Computed values

reaction Ir(cod)(Cp)* → Ir(cyclo[CCHCHCHCH])(cod)* + H* on Ir(111) precovered with 7.4 O per nm², 1.61 nm² cell, cod: 1,5-cyclooctadiene
functional: RPBE//rev-vdW-DF2
remark: the barrier may be too high, as the path starts above the reactants' lowest state
transition-state energy relative to that on the clean surface, both referenced to the gas phase: 0.88 eV

gaseous SiMe2(SiMe3), name: dimethyl(trimethylsilyl)silicon
functional: binary-encounter-Bethe (BEB) theory on G0W0 levels//ωB97X-D3(BJ)
remark: this method missed its lab check
σ_max (total electron-impact ionization): 24.2 Å²

OsAl (Pm-3m), free-standing 0.96 nm diameter [100] nanowire, 16 atoms per repeat, as Al8Os8, 300 K, current along the wire
functional: RPBE on rescaled r2SCAN geometries
remark: not checked against measurements; partly reconstructed from the ideal cut
ballistic conductance at E − EF = -0.2 eV: 6.15 G₀
ballistic conductance at E − EF = -0.1 eV: 8.45 G₀
ballistic conductance at E − EF = +0.1 eV: 10.1 G₀
ballistic conductance at E − EF = +0.2 eV: 7.45 G₀

V_O–2F complex near the Al2O3/Al0.25Ga0.75N(0001) interface, Al2O3/Al0.25Ga0.75N interface #1 (Ga-polar, (0001)), 0.8 Å on the amorphous Al2O3 side
functional: HSE
remark: one site in one model; a nearby site is lower; a lower state of another sort isn't counted; a lower structure may be missing; not checked against measurements
binding energy relative to 2 free F atoms (positive if bound), Fermi level at the VBM of Al0.25Ga0.75N: 5.23 eV
binding energy relative to 2 free F atoms (positive if bound), Fermi level at mid-gap of Al0.25Ga0.75N: 8.95 eV